Simulation summary

Sr3OTe2 in No. 164 was studied in GGA-PBEsol, where its computed band gap equals 1.15 eV.
HfTiS2Se2 in C2/m was studied in r2SCAN+rVV10 (remark: without LO-TO splitting), where its highest phonon wavenumber at q = 0 (without LO–TO splitting) equals 326 cm⁻¹.
Zr6ZnAg in Pm-3 was studied in GGA-PBEsol, where its DOS within ~0.2 eV of EF equals 1.144 states/eV per atom, its isotropic shear modulus μ (Hill approximation) equals 49.51 GPa, its E_VRH equals 128.8 GPa, its second-order elastic constant C11 equals 199.7 GPa, its second-order elastic constant C12 equals 61.62 GPa and its second-order elastic constant C44 equals 39.54 GPa.
Within GGA-PBEsol, SrPdAl3 intermetallic in No. 107 (+1.12% shear strain between [001] and [110]) is found to have a DOS within ~0.2 eV of EF of 0.460 states/eV per atom, an elastic strain energy of 0.314 meV atom⁻¹ and a shear stress of 0.450 GPa.
Within LDA, nickel copper sulfide (NiCuS2) in No. 115 is found to have a second-order elastic constant C33 of 50.44 GPa, a second-order elastic constant C44 of 11.49 GPa, a frequency of the highest optical mode at Γ in the computed cell of 341.4 cm⁻¹ and a Hill-averaged Poisson ratio of 0.302.
Sn2S3Se in No. 46 (-2% biaxial strain in the (001) plane) was studied in r²SCAN (remark: without LO-TO splitting), where its highest phonon wavenumber at q = 0 (without LO–TO splitting) equals 321 cm⁻¹.
Ga2Al2Te3O3 in No. 8 was studied in rVV10, where its ΔHf equals -1.30 eV per atom.
Within GGA-PBEsol, Ag3Al5 intermetallic in No. 42 (remark: without LO-TO splitting) is found to have a highest phonon wavenumber at q = 0 (without LO–TO splitting) of 303 cm⁻¹.
Within GGA-PBEsol, HfPt2Ni intermetallic in No. 139 is found to have a ρ(300 K) of 13.5 uOhm cm.
Gd3CoSn in Pm-3m was studied in PET-OMat-S (machine-learned potential), where its mean atomic volume equals 27.3 Å^3/atom.
Within SCAN+rVV10, thallium copper silver sulfide (Tl4CuAg3S4) in No. 121 (remark: doubtful: it includes the strain energy of another functional's geometry) is found to have a mixing enthalpy with respect to P4/nmm TlCuS and P4/nmm TlAgS of 16.61 meV atom⁻¹.
hafnium gallium carbide (Hf5Ga2C3) in No. 166 (at 8 GPa) was studied in r²SCAN, where its volume change equals -4.427 %.